DFT results

Calculations on the etch step (*O)3Si(OH) + HF(g) → (*O)3SiF + H2O(g) (HF replacing OH) on a-SiO2 with 2.1 OSiMe3/nm² and 2.1 OH/nm² (at the Si that starts bonded to O at 1.60, O at 1.61, O at 1.62 and O at 1.65 Å, whose 1.62 Å bond breaks, 1.45 nm² cell) with r²SCAN+rVV10 (remark: one patch of a glass that a learned potential made; one site of one small amorphous model) yield a vibrational zero-point correction to ΔE‡ with respect to the pre-reaction adsorption complex of -0.07 eV, a ΔE_ZPE of the transition state vs. separated reactants of 0.02 eV, a change in zero-point energy upon adsorption, before reaction of 0.09 eV and a zero-point energy correction to the reaction energy from separated reactants to separated products of 0.01 eV. With rev-vdW-DF2//r²SCAN+rVV10, we obtain for acetylacetone (enol) adsorbed on fluorinated β-Ga2O3(010), with 2.9 terminal F and 8.7 bridging F per nm² (coverage 0.73 per nm², intact) (remark: not checked against measurements; the surface is metastable, as it has a lower form) an adsorption energy E_ads (negative = exothermic) of -1.70 eV. With r2SCAN meta-GGA, we obtain for Si on N's site in HfN [Fm-3m] a net Bader charge of silicon of -1.81 e, a Si site moment, m(Si) of 0.0 Bohr magnetons, a trace of the relaxation volume tensor of 13.8 Å3 and a minimum Si-Hf distance of 2.39 Å. Calculations on the O site occupied by C in a stack of amorphous SiO2 between two W(110) contacts with an extra 1.8 O per nm² (1.2 Å from the electrode's outer plane at interface 1, at a site bonded to 1 Si + 2 W, 8.8×10¹³ per cm²) with LAK (remark: one site in one model; not checked against measurements) yield a formation energy at the electrode Fermi level, referenced to graphite and molecular O2 of 3.79 eV.